HfNi₃ (P6₃/mmc) (r2SCAN-relaxed structure) was studied in LAK + Boltzmann transport with a constant relaxation time (remark: the same calculation in r2SCAN missed its lab check on Hall coefficients for a constant mean free path; the mean Hall coefficient's sign depends on the scattering that is assumed; so anisotropic that a polycrystal's value can lie far from the mean), where its 295 K ordinary Hall coeff. (low field, B along a, − for electrons, + for holes) equals 29.9 ×10⁻¹⁰ m³/C, its low-field ordinary Hall coefficient R_H at 295 K for B ∥ c equals 62.7 ×10⁻¹⁰ m³/C and its ordinary ⟨R_H⟩ (295 K, B → 0, orientation average) equals 40.8 ×10⁻¹⁰ m³/C. Within LAK + Boltzmann transport with a constant relaxation time, LaNiSn (Pnma) (r2SCAN-optimized geometry with lattice parameters b < c < a) (remark: the same calculation in r2SCAN missed its lab check on Hall coefficients for a constant mean free path) is found to have a 295 K ordinary Hall coeff. (low field, B along a, − for electrons, + for holes) of 6.94 ×10⁻¹⁰ m³/C, a low-field Hall coefficient R_0 for H ∥ b at T = 295 K of 3.80 ×10⁻¹⁰ m³/C, a low-field ordinary Hall coefficient R_H at 295 K for B ∥ c of 1.44 ×10⁻¹⁰ m³/C and an ordinary ⟨R_H⟩ (295 K, B → 0, orientation average) of 4.06 ×10⁻¹⁰ m³/C. Within r2SCAN + Boltzmann transport with a constant relaxation time, breithauptite (NiSb) (r2SCAN-relaxed structure) (remark: this method missed its lab check on Hall coefficients for a constant mean free path; the mean Hall coefficient's sign depends on the scattering that is assumed) is found to have a 295 K ordinary Hall coeff. (low field, B along a, − for electrons, + for holes) of 0.814 ×10⁻¹⁰ m³/C, a low-field ordinary Hall coefficient R_H at 295 K for B ∥ c of -0.705 ×10⁻¹⁰ m³/C and an ordinary ⟨R_H⟩ (295 K, B → 0, orientation average) of 0.308 ×10⁻¹⁰ m³/C. Within HSE06 + Boltzmann transport with a constant relaxation time, Zr5Ni4Al (P4/m) (r2SCAN structure) (remark: the same calculation in r2SCAN missed its lab check on Hall coefficients for a constant mean free path) is found to have a 295 K ordinary Hall coeff. (low field, B along a, − for electrons, + for holes) of 2.69 ×10⁻¹⁰ m³/C, a low-field ordinary Hall coefficient R_H at 295 K for B ∥ c of 5.33 ×10⁻¹⁰ m³/C and an ordinary ⟨R_H⟩ (295 K, B → 0, orientation average) of 3.57 ×10⁻¹⁰ m³/C. Within LAK + Boltzmann transport with a constant relaxation time, Pt2Sn3 (P63/mmc) (r2SCAN structure) (remark: the same calculation in r2SCAN missed its lab check on Hall coefficients for a constant mean free path; so anisotropic that a polycrystal's value can lie far from the mean) is found to have a 295 K ordinary Hall coeff. (low field, B along a, − for electrons, + for holes) of 2.94 ×10⁻¹⁰ m³/C, a low-field ordinary Hall coefficient R_H at 295 K for B ∥ c of 1.92 ×10⁻¹⁰ m³/C and an ordinary ⟨R_H⟩ (295 K, B → 0, orientation average) of 2.60 ×10⁻¹⁰ m³/C. C15 ZrNi₂ (r2SCAN-relaxed structure) was studied in HSE06 + Boltzmann transport with a constant relaxation time (remark: the same calculation in r2SCAN missed its lab check on Hall coefficients for a constant mean free path; the lattice has imaginary phonons at 295 K in one or more functionals; the mean Hall coefficient's sign depends on the scattering that is assumed), where its weak-field ordinary Hall coefficient at 295 K equals 3.00 ×10⁻¹⁰ m³/C. Within r2SCAN with spin–orbit coupling + Boltzmann transport with a constant relaxation time, CaHg₃ (P6₃/mmc) (r2SCAN-relaxed structure) (remark: the same calculation in r2SCAN missed its lab check on Hall coefficients for a constant mean free path; a component's sign depends on the scattering that is assumed) is found to have a 295 K ordinary Hall coeff. (low field, B along a, − for electrons, + for holes) of -2.11 ×10⁻¹⁰ m³/C, a low-field ordinary Hall coefficient R_H at 295 K for B ∥ c of -0.536 ×10⁻¹⁰ m³/C and an ordinary ⟨R_H⟩ (295 K, B → 0, orientation average) of -1.58 ×10⁻¹⁰ m³/C. LaPt4In (F-43m) (r2SCAN structure) was studied in HSE06 + Boltzmann transport with a constant mean free path (remark: the same calculation in r2SCAN missed its lab check; the mean Hall coefficient's sign depends on the scattering that is assumed), where its weak-field ordinary Hall coefficient at 295 K equals -0.894 ×10⁻¹⁰ m³/C.